Relaxed structures from a DFT study of AlCl3I adsorbed on Al/Cu-terminated θ-CuAl2(101)

They can include metastable forms and reference structures, such as a clean host or a free molecule. Learned potentials proposed many of the starting structures, and made any amorphous part.

A slab (Al49Cl3Cu24I), relaxed in rev-vdW-DF2 with the first 30 atoms held:
77
Lattice="12.0884 0 0 -3.0221 11.6434 0 0 0 25" pbc="T T F"
Al 3.979 2.763 6
Al 10.023 2.763 6
Al 0.957 6.644 6
Al 7.001 6.644 6
Al -2.065 10.525 6
Al 3.979 10.525 6
Cu 0 1.254 6.348
Cu 6.044 1.254 6.348
Cu 3.022 5.135 6.348
Cu 9.066 5.135 6.348
Cu 0 9.016 6.348
Cu 6.044 9.016 6.348
Al 0.957 3.626 6.696
Al 7.001 3.626 6.696
Al 3.979 7.507 6.696
Al 10.023 7.507 6.696
Al 0.957 11.388 6.696
Al 7.001 11.388 6.696
Al 2.065 1.235 7.896
Al 8.11 1.235 7.896
Al -0.957 5.116 7.896
Al 5.088 5.116 7.896
Al 2.065 8.997 7.896
Al 8.11 8.997 7.896
Cu 3.022 3.607 8.244
Cu 9.066 3.607 8.244
Cu 0 7.488 8.244
Cu 6.044 7.488 8.244
Cu 3.022 11.369 8.244
Cu 9.066 11.369 8.244
Al 5.052 2.067 8.583
Al 11.085 2.078 8.589
Al 2.054 5.964 8.597
Al 8.093 5.978 8.573
Al -0.978 9.844 8.577
Al 5.066 9.841 8.579
Al 0.955 3.556 9.735
Al 6.964 3.623 9.664
Al 10.028 7.452 9.728
Al 0.964 11.322 9.749
Al 7.007 11.316 9.712
Al 4.009 7.457 9.751
Cu -0.033 5.907 10.126
Cu 3.006 9.798 10.145
Cu 9.046 9.802 10.131
Cu 3.023 2.032 10.198
Cu 9.008 2.055 10.167
Cu 6.056 5.952 10.167
Al 0.931 0.481 10.486
Al 3.967 4.345 10.476
Al 0.981 8.232 10.489
Al 7.037 8.215 10.54
Al 6.888 0.516 10.599
Al 9.893 4.448 10.592
Al 11.074 2.011 11.587
Al -1.003 9.708 11.637
Al 5.05 9.725 11.617
Al 1.984 5.852 11.663
Cu 5.994 4.316 11.937
Cu 2.95 0.342 11.99
Cu 9.089 0.371 11.955
Al 4.928 1.996 11.963
Cu -0.019 4.307 12.007
Al 8.01 5.929 11.995
Cu 3.045 8.161 12.026
Cu 9.117 8.21 12.005
Al 7.718 2.648 12.192
Al 1.608 2.507 12.322
Al -1.276 6.485 12.314
Al 1.646 10.25 12.341
Al 4.615 6.315 12.351
Al 7.715 10.258 12.351
Cl 4.605 2.185 14.267
Al 6.083 4.211 14.333
Cl 7.791 5.953 14.343
I 8.263 2.312 14.774
Cl 5.215 4.849 16.17

A slab (Al49Cl3Cu24I), relaxed in rev-vdW-DF2 with the first 30 atoms held:
77
Lattice="12.0884 0 0 -3.0221 11.6434 0 0 0 25" pbc="T T F"
Al 3.979 2.763 6
Al 10.023 2.763 6
Al 0.957 6.644 6
Al 7.001 6.644 6
Al -2.065 10.525 6
Al 3.979 10.525 6
Cu 0 1.254 6.348
Cu 6.044 1.254 6.348
Cu 3.022 5.135 6.348
Cu 9.066 5.135 6.348
Cu 0 9.016 6.348
Cu 6.044 9.016 6.348
Al 0.957 3.626 6.696
Al 7.001 3.626 6.696
Al 3.979 7.507 6.696
Al 10.023 7.507 6.696
Al 0.957 11.388 6.696
Al 7.001 11.388 6.696
Al 2.065 1.235 7.896
Al 8.11 1.235 7.896
Al -0.957 5.116 7.896
Al 5.088 5.116 7.896
Al 2.065 8.997 7.896
Al 8.11 8.997 7.896
Cu 3.022 3.607 8.244
Cu 9.066 3.607 8.244
Cu 0 7.488 8.244
Cu 6.044 7.488 8.244
Cu 3.022 11.369 8.244
Cu 9.066 11.369 8.244
Al 5.059 2.085 8.607
Al 11.104 2.071 8.588
Al 2.042 5.973 8.572
Al 8.084 5.966 8.588
Al -0.973 9.836 8.601
Al 5.053 9.838 8.599
Al 0.93 3.604 9.682
Al 7.014 3.573 9.746
Al 3.997 7.434 9.721
Al 0.939 11.369 9.714
Al 10.029 7.443 9.753
Al 6.999 11.327 9.753
Cu 9.048 2.041 10.14
Cu 6.029 5.922 10.145
Cu 9.037 9.808 10.146
Cu 2.987 2.053 10.179
Cu -0.02 5.924 10.151
Cu 2.988 9.823 10.185
Al 0.938 0.517 10.489
Al 6.996 0.51 10.523
Al 3.987 4.378 10.509
Al 10.014 4.384 10.503
Al 0.983 8.22 10.495
Al 7.001 8.253 10.505
Al -0.995 9.728 11.582
Al 5.055 9.761 11.631
Al 5.046 1.992 11.687
Al 11.08 2.018 11.67
Al 2.008 5.831 11.674
Al 8.052 5.88 11.667
Cu 9.088 0.434 12.031
Cu -0.04 4.336 12.038
Cu 6.072 4.301 12.02
Cu 3.066 8.128 11.957
Cu 9.075 8.197 12.028
Cu 2.984 0.432 12.055
Al 1.698 2.711 12.238
Al 7.744 2.552 12.34
Al 1.641 10.308 12.269
Al 7.702 10.289 12.349
Al -1.38 6.417 12.356
Al 4.691 6.37 12.355
I 1.821 0.555 14.635
Cl 2.051 10.081 14.66
Cl 5.367 1.944 15.091
Al 4.21 0.259 15.67
Cl 1.019 11.461 17.715

A slab (Al49Cl3Cu24I), relaxed in rev-vdW-DF2 with the first 30 atoms held:
77
Lattice="12.0884 0 0 -3.0221 11.6434 0 0 0 25" pbc="T T F"
Al 3.979 2.763 6
Al 10.023 2.763 6
Al 0.957 6.644 6
Al 7.001 6.644 6
Al -2.065 10.525 6
Al 3.979 10.525 6
Cu 0 1.254 6.348
Cu 6.044 1.254 6.348
Cu 3.022 5.135 6.348
Cu 9.066 5.135 6.348
Cu 0 9.016 6.348
Cu 6.044 9.016 6.348
Al 0.957 3.626 6.696
Al 7.001 3.626 6.696
Al 3.979 7.507 6.696
Al 10.023 7.507 6.696
Al 0.957 11.388 6.696
Al 7.001 11.388 6.696
Al 2.065 1.235 7.896
Al 8.11 1.235 7.896
Al -0.957 5.116 7.896
Al 5.088 5.116 7.896
Al 2.065 8.997 7.896
Al 8.11 8.997 7.896
Cu 3.022 3.607 8.244
Cu 9.066 3.607 8.244
Cu 0 7.488 8.244
Cu 6.044 7.488 8.244
Cu 3.022 11.369 8.244
Cu 9.066 11.369 8.244
Al 5.07 2.082 8.592
Al 11.099 2.065 8.592
Al 2.045 5.953 8.606
Al 8.068 5.956 8.594
Al -0.981 9.842 8.586
Al 5.078 9.864 8.584
Al 0.944 3.569 9.722
Al 10.027 7.445 9.749
Al 3.96 7.502 9.669
Al 0.965 11.329 9.729
Al 7.016 3.56 9.756
Al 7.016 11.331 9.763
Cu 3.004 9.822 10.137
Cu 9.049 9.802 10.143
Cu 9.052 2.036 10.154
Cu 2.999 2.059 10.167
Cu -0.012 5.929 10.152
Cu 6.002 5.929 10.189
Al 0.938 0.508 10.518
Al 7.032 0.481 10.493
Al 3.969 4.384 10.532
Al 10.043 4.357 10.498
Al 0.948 8.271 10.503
Al 6.99 8.265 10.514
Al 5.064 1.959 11.616
Al 8.101 5.884 11.577
Al 11.095 1.998 11.685
Al 1.992 5.896 11.729
Al 5.023 9.741 11.683
Al -1.018 9.754 11.662
Cu 3.02 0.412 11.98
Cu 9.099 0.404 12.04
Cu 0.006 4.302 12.012
Cu 6.088 4.27 12.039
Cu 2.988 8.234 12.003
Cu 9.084 8.186 12.031
Al 4.664 6.546 12.214
Al 1.722 2.615 12.341
Al -1.355 6.407 12.341
Al 1.653 10.314 12.343
Al 7.72 2.465 12.36
Al 7.713 10.27 12.351
Cl 2.9 2.757 14.738
I 5.53 5.537 14.716
Cl 1.687 6.089 14.983
Al 3.164 4.722 15.677
Cl 3.435 4.562 17.752

A slab (Al49Cl3Cu24I), relaxed in rev-vdW-DF2 with the first 30 atoms held:
77
Lattice="12.0884 0 0 -3.0221 11.6434 0 0 0 25" pbc="T T F"
Al 3.979 2.763 6
Al 10.023 2.763 6
Al 0.957 6.644 6
Al 7.001 6.644 6
Al -2.065 10.525 6
Al 3.979 10.525 6
Cu 0 1.254 6.348
Cu 6.044 1.254 6.348
Cu 3.022 5.135 6.348
Cu 9.066 5.135 6.348
Cu 0 9.016 6.348
Cu 6.044 9.016 6.348
Al 0.957 3.626 6.696
Al 7.001 3.626 6.696
Al 3.979 7.507 6.696
Al 10.023 7.507 6.696
Al 0.957 11.388 6.696
Al 7.001 11.388 6.696
Al 2.065 1.235 7.896
Al 8.11 1.235 7.896
Al -0.957 5.116 7.896
Al 5.088 5.116 7.896
Al 2.065 8.997 7.896
Al 8.11 8.997 7.896
Cu 3.022 3.607 8.244
Cu 9.066 3.607 8.244
Cu 0 7.488 8.244
Cu 6.044 7.488 8.244
Cu 3.022 11.369 8.244
Cu 9.066 11.369 8.244
Al 5.072 2.076 8.61
Al 11.095 2.078 8.598
Al 2.039 5.959 8.583
Al 8.098 5.978 8.586
Al -0.991 9.829 8.594
Al 5.056 9.836 8.583
Al 6.994 3.612 9.697
Al 3.987 7.446 9.725
Al 0.94 11.34 9.713
Al 7.016 11.312 9.719
Al 0.961 3.566 9.75
Al 10.037 7.45 9.763
Cu -0.016 5.923 10.144
Cu 6.026 5.939 10.135
Cu 3.006 2.052 10.153
Cu 9.022 2.059 10.191
Cu 2.995 9.82 10.174
Cu 9.052 9.801 10.156
Al 0.96 0.489 10.498
Al 6.977 0.5 10.528
Al 3.975 4.389 10.502
Al 10.018 4.39 10.511
Al 7.028 8.243 10.501
Al 0.94 8.271 10.524
Al 11.099 1.997 11.622
Al 5.061 9.725 11.62
Al 5.003 2.013 11.731
Al 2.007 5.866 11.661
Al 8.049 5.863 11.682
Al -0.992 9.767 11.687
Cu 3.014 0.426 12.008
Cu 9.109 0.376 11.956
Cu 0.011 4.306 12.031
Cu 6.037 4.334 11.991
Cu 3.026 8.164 11.977
Cu 9.094 8.179 12.041
Al 1.654 2.524 12.343
Al 7.665 2.581 12.289
Al -1.354 6.4 12.349
Al 4.686 6.419 12.339
Al 1.737 10.414 12.327
Al 7.718 10.261 12.354
Cl 8.173 2.139 14.648
I 3.155 10.492 14.936
Cl 4.642 2.399 14.952
Al 6.338 1.34 15.693
Cl 6.724 1.441 17.753

A slab (Al49Cl3Cu24I), relaxed in rev-vdW-DF2 with the first 30 atoms held:
77
Lattice="12.0884 0 0 -3.0221 11.6434 0 0 0 25" pbc="T T F"
Al 3.979 2.763 6
Al 10.023 2.763 6
Al 0.957 6.644 6
Al 7.001 6.644 6
Al -2.065 10.525 6
Al 3.979 10.525 6
Cu 0 1.254 6.348
Cu 6.044 1.254 6.348
Cu 3.022 5.135 6.348
Cu 9.066 5.135 6.348
Cu 0 9.016 6.348
Cu 6.044 9.016 6.348
Al 0.957 3.626 6.696
Al 7.001 3.626 6.696
Al 3.979 7.507 6.696
Al 10.023 7.507 6.696
Al 0.957 11.388 6.696
Al 7.001 11.388 6.696
Al 2.065 1.235 7.896
Al 8.11 1.235 7.896
Al -0.957 5.116 7.896
Al 5.088 5.116 7.896
Al 2.065 8.997 7.896
Al 8.11 8.997 7.896
Cu 3.022 3.607 8.244
Cu 9.066 3.607 8.244
Cu 0 7.488 8.244
Cu 6.044 7.488 8.244
Cu 3.022 11.369 8.244
Cu 9.066 11.369 8.244
Al 5.059 2.093 8.558
Al 11.101 2.087 8.573
Al 2.029 5.951 8.585
Al 8.127 5.966 8.609
Al 5.055 9.845 8.582
Al -0.929 9.872 8.621
Al 0.953 3.562 9.746
Al 7.005 3.574 9.726
Al 3.958 7.454 9.735
Al 7.002 11.332 9.748
Al 10.062 7.465 9.768
Al 1.01 11.369 9.818
Cu 9.043 2.039 10.144
Cu 6.047 5.928 10.104
Cu 9.046 9.82 10.137
Cu 3.008 2.063 10.176
Cu 0.002 5.917 10.2
Cu 3.002 9.806 10.174
Al 0.953 0.511 10.504
Al 6.991 0.493 10.525
Al 3.947 4.445 10.535
Al 9.981 4.396 10.509
Al 1.002 8.18 10.474
Al 6.992 8.275 10.484
Al 5.108 2.109 11.511
Al -0.983 9.742 11.577
Al 11.056 1.984 11.655
Al 8.09 5.911 11.7
Al 5.032 9.757 11.665
Al 2.036 5.786 11.852
Cu 9.068 0.417 12.025
Cu -0.077 4.292 12.011
Cu 6.096 4.364 12.019
Cu 3.046 8.155 12.038
Cu 9.056 8.198 11.987
Cu 2.993 0.447 12.053
Al 1.58 2.529 12.324
Al 7.721 2.552 12.331
Al 4.892 6.569 12.279
Al 1.646 10.111 12.335
Al -1.277 6.512 12.403
Al 7.696 10.276 12.351
Cl 1.613 11.639 13.965
Al 2.306 7.774 14.275
Cl 2.362 5.508 14.412
I -0.37 7.889 14.771
Cl 3.291 8.599 15.964
